Calculations on sphalerite (ZnS) (+1% axial strain in the [111] direction) with PBEsol yield an E(ε) − E(0) of 0.633 meV atom⁻¹ and a uniaxial tensile stress (negative in compression) of 1.212 GPa.
Calculations on CoFeMn2 (Immm) ((001) in-plane biaxial strain of +0.8%) with MEAM (force field) yield an E(ε) − E(0) of 1.424 meV atom⁻¹ and an average in-plane normal stress (+ tensile, − compressive) of 2.384 GPa.
Calculations on Zn4RbAs3 (P4/mmm) ((001) in-plane biaxial strain of +1.5%) with PET-OMat-S (machine-learned potential) yield an E(ε) − E(0) of 2.539 meV atom⁻¹ and an average in-plane normal stress (+ tensile, − compressive) of 1.149 GPa.
Calculations on Ga2PAs (Cm) (+3% axial strain in the [100] direction) with CHGNet 0.3.0+D3(BJ) (machine-learned potential) yield an E(ε) − E(0) of 2.168 meV atom⁻¹ and a uniaxial tensile stress (negative in compression) of 1.160 GPa.
With PET-MAD-S 1.6 (machine-learned potential), we obtain for Zr6CN3 (R3) (+2.25% axial strain along [0001] at fixed cross-section) an E(ε) − E(0) of 7.162 meV atom⁻¹ and a uniaxial tensile stress (negative in compression) of 6.927 GPa.
Calculations on TiZrO4 (Pc) ((010) in-plane biaxial strain of -1.2%) with LDA yield an E(ε) − E(0) of 3.246 meV atom⁻¹ and an average in-plane normal stress (+ tensile, − compressive) of -3.988 GPa.
With GFN1-xTB (tight binding), we obtain for SnPb6Se7 (I4/mmm) (+2% axial strain along [001] at fixed cross-section) an E(ε) − E(0) of 7.522 meV atom⁻¹ and a uniaxial tensile stress (negative in compression) of 4.211 GPa.
Calculations on In2GaAlO6 (Cm) (+1% biaxial strain in the (001) plane) with MACE-MPA-0 (machine-learned potential) yield an E(ε) − E(0) of 1.456 meV atom⁻¹ and an average in-plane normal stress (+ tensile, − compressive) of 1.929 GPa.